First-principles data

compound; symmetry; theory; electronic permittivity by r2SCAN; experiment
Cd₃ZnS₄; #215; DFT-r2SCAN; 5.51; -
rutile MgF₂; #136; DFT-r2SCAN; 1.95; electronic permittivity = 1.9 (rutile)
Mg₂Sn₂AsP₃; #5; DFT-r2SCAN; 8.45; -
zinc blende GaP; -; DFT-r2SCAN; 9.37; electronic permittivity = 9 (zincblende, 298 K)
Sr2In2SnS7; P21/m; DFT-r2SCAN; 6.69; -
PrAsTe; #62; DFT-r2SCAN; 17.93; -
Aurivillius-phase SrBi₂Nb₂O₉; #36; DFT-r2SCAN; 5.54; -
YInSe₃; #160; DFT-r2SCAN; 6.93; -
K2ZnSi2O6; C2221; DFT-r2SCAN; 2.55; -
AgAl₃Sb₂Te₂; #115; DFT-r2SCAN; 8.79; -
LiSmTe₂; #166; DFT-r2SCAN; 7.62; -
HgCd₂Te₃; #9; DFT-r2SCAN; 9.34; -
PbCu2SiS4; P3221; DFT-r2SCAN; 8.24; -
Pb₉(ClO₄)₂F₁₆; #148; DFT-r2SCAN; 3.02; -
SrC₄O₄; #140; DFT-r2SCAN; 3.16; -
Sr₃CdO₄; #221; DFT-r2SCAN; 4.41; -
Sr₂La₂O₅; #63; DFT-r2SCAN; 3.87; -
Lu₂Zr₂O₇; #12; DFT-r2SCAN; 3.60; -
CuAl₅Te₈; #111; DFT-r2SCAN; 7.73; -
AgZn₂GaSe₄; #121; DFT-r2SCAN; 7.07; -
ullmannite-type BiIrSe; -; DFT-r2SCAN; 20.92; -
beta-Al₂TiO₅; -; DFT-r2SCAN; 3.85; -
BaSr3Zr4O12; P4/mmm; DFT-r2SCAN; 4.27; -
Ga₂Te₃; #9; DFT-r2SCAN; 9.87; -